C5H4CuN2O4 (space group P2_1/c, no. 14) by r²SCAN+rVV10 => gap slope with pressure -52.2 meV/GPa, calculated gap slope with log volume 1.40 eV, calculated least direct gap slope with log volume 1.39 eV, log moment slope with log volume 0.08, hydrostatic bulk modulus 26.7 GPa
ZnH2Se2O8 (space group P2_1/c, no. 14) by r2SCAN => gap slope with pressure 53.5 meV/GPa, calculated gap slope with log volume -1.71 eV, calculated least direct gap slope with log volume -1.71 eV, hydrostatic bulk modulus 31.8 GPa
SiSeS (space group C2/m, no. 12) by r²SCAN+rVV10 => gap slope with pressure -223 meV/GPa, calculated gap slope with log volume 2.64 eV, calculated least direct gap slope with log volume 1.20 eV, hydrostatic bulk modulus 11.8 GPa
C12H9InO6 (space group Pmc21) by r²SCAN+rVV10 => gap slope with pressure -201 meV/GPa, calculated gap slope with log volume 4.57 eV, calculated least direct gap slope with log volume 4.55 eV, hydrostatic bulk modulus 22.8 GPa
BeCsF3 (space group Pnma, no. 62) by r2SCAN => gap slope with pressure 259 meV/GPa, calculated gap slope with log volume -4.72 eV, calculated least direct gap slope with log volume -5.36 eV, hydrostatic bulk modulus 18.2 GPa
Pd4BaO8 (space group R-3m, no. 166) by r2SCAN => gap slope with pressure -20.0 meV/GPa, calculated gap slope with log volume 1.52 eV, calculated least direct gap slope with log volume 1.46 eV, log moment slope with log volume 0.12, hydrostatic bulk modulus 76.1 GPa
C22H22MnN8O6S2 (space group P-1, no. 2) by r²SCAN+rVV10 => gap slope with pressure -204 meV/GPa, calculated gap slope with log volume 2.34 eV, calculated least direct gap slope with log volume 2.31 eV, log moment slope with log volume 0.00, hydrostatic bulk modulus 11.5 GPa
TaIrO4 (space group I4_1md, no. 109) by r2SCAN => gap slope with pressure 0.5 meV/GPa, calculated gap slope with log volume -0.13 eV, calculated least direct gap slope with log volume -0.36 eV, hydrostatic bulk modulus 266 GPa
Na2MoO2F4 (space group P21/c) by r2SCAN => gap slope with pressure 14.3 meV/GPa, calculated gap slope with log volume -0.38 eV, calculated least direct gap slope with log volume -0.31 eV, hydrostatic bulk modulus 26.3 GPa
βII-lithium iron orthosilicate by r²SCAN+U => gap slope with pressure 23.8 meV/GPa, calculated gap slope with log volume -2.22 eV, calculated least direct gap slope with log volume -2.22 eV, log moment slope with log volume 0.03, hydrostatic bulk modulus 93.5 GPa
La2AgInS5 (space group Cmc21) by r2SCAN => gap slope with pressure 14.9 meV/GPa, calculated gap slope with log volume -0.96 eV, calculated least direct gap slope with log volume -0.96 eV, hydrostatic bulk modulus 64.4 GPa
Cu2MnSnTe2S2 (space group C2) by r2SCAN => gap slope with pressure 25.9 meV/GPa, calculated gap slope with log volume -1.51 eV, calculated least direct gap slope with log volume -1.51 eV, log moment slope with log volume 0.12, hydrostatic bulk modulus 58.4 GPa